gaseous ReO2F, name: fluorodioxorhenium; ωB97X-D3(BJ); net atomic charge of rhenium in the Hirshfeld scheme 0.69 e; Hirshfeld net atomic charge on each oxygen -0.26 e; net atomic charge of fluorine in the Hirshfeld scheme -0.17 e
gaseous ReO2(NMe2)⁺, doublet, cation of: (dimethylamido)dioxorhenium; ωB97X-D3(BJ); net atomic charge of rhenium in the Hirshfeld scheme 0.98 e; Hirshfeld net atomic charge on each oxygen -0.20 e; net Hirshfeld charge on the dimethylamide ligand 0.41 e; Hirshfeld atomic spin population of rhenium 0.96; Hirshfeld ρ_s per O atom 0.03; Hirshfeld spin population of the NMe2 group -0.02